First-principles data

- Li4SmHg3 in Cmcm: r2SCAN meta-GGA average volume per atom 20.5 A^3/atom
- LiAc2TaO6 in P2_1/c: r2SCAN meta-GGA ρ_calc 9.10 g/cm^3, decomposition energy (negative if stable) -28 meV atom⁻¹, E_coh 6.75 eV atom⁻¹
- ThMnH8 in Amm2: r2SCAN meta-GGA highest magnetic moment on any atom 0.61 μB, magnetisation μ_0M 0.15 T, absolute spin polarisation at the Fermi level 13 %, energetic preference for ferromagnetism over the lowest-lying alternative ordering 38 meV per magnetic atom
- LiRa2IO6 in Fm-3m: r2SCAN meta-GGA total magnetic moment per atom 0.00 μ_B/atom
- BeSb2 in P-3m1: r2SCAN meta-GGA average volume per atom 26.1 A^3/atom
- BaAg4Te3 in P4/mmm: HSEsol total magnetic moment per atom 0.00 μ_B/atom
- Li4BeZnGe2 in R3m: r2SCAN meta-GGA bulk elastic modulus 59 GPa
- Ag2CdSnTe4 in I-42m: HSE06 hybrid DFT calculated E_g^dir 0.59 eV
- CsKTlGa2 in I4/mmm: r2SCAN meta-GGA calculated energy gap 0.35 eV
- BiCuO2 in P2_1/m: HSE06 hybrid DFT calculated energy gap 1.81 eV
- Cs2PtH6 in Fm-3m: r2SCAN meta-GGA ρ_calc 4.29 g/cm^3, decomposition energy (negative if stable) -97 meV atom⁻¹, E_coh 2.82 eV atom⁻¹
- Ta2VC2 in R-3m: r²SCAN+rVV10 average volume per atom 11.8 A^3/atom